Calculated properties

## Ba$_3$PuSe$_7$ (space group Imm2)
r2SCAN+rVV10 results
energy above the hull (EAH): 7 meV/atom
atomization energy per atom: 4.44 eV atom⁻¹
mass density: 5.96 g/cm^3
formation energy with SOC: -1.782 eV atom⁻¹

## La$_2$Ni$_3$RuGe$_4$ (space group P$\bar{4}$m2)
r2SCAN results
DOS at the Fermi level: 0.43 per eV per atom

## gamma-Cu$_9$Al$_4$
r2SCAN results
average QTAIM charge of Cu: -0.71 e
average QTAIM charge of Al: 1.59 e

## Cs$_2$WO$_4$ (space group Pnma)
r2SCAN results
Cs 5p orbital occupancy per atom: 5.9
occupied Cs 5p band centre relative to the VBM: -5.86 eV
W 5d orbital occupancy per atom: 3.3
occupied W 5d band centre relative to the VBM: -2.74 eV
O 2p orbital occupancy per atom: 4.9
occupied O 2p band centre relative to the VBM: -1.25 eV

## Ta$_4$Nb$_3$Sn (space group P4/mmm)
r2SCAN results
heat of formation: -0.02 eV atom⁻¹

## PuOTe (space group P4/nmm)
r2SCAN results
abs(m$_{spin}$) on Pu (SOC): 3.78 Bohr magnetons

## CaMgAg4In2 (space group R-3m)
r2SCAN results
absorption cross section per particle volume (C$_{abs}$/V) for a small sphere immersed in water, 400 to 700 nm: 17 μm²/μm³
absorption cross section per particle volume (C$_{abs}$/V) for a small sphere immersed in water, 700 to 1350 nm: 4.5 μm²/μm³

## Sr$_3$GaAlGe$_2$ (space group Imm2)
r2SCAN results
reflectance at a wavelength of 450 nm: 46 %
reflectance at a wavelength of 550 nm: 44 %
reflectance at a wavelength of 633 nm: 42 %
reflectance at a wavelength of 650 nm: 42 %